Simulation summary

Fe7Ru [Im-3m], neutral Fe vacancy (next to 8 Fe), 32-atom cell, Ru-rich
functional: MACE-MPA-0 (machine-learned potential)
formation energy E_f: 2.08 eV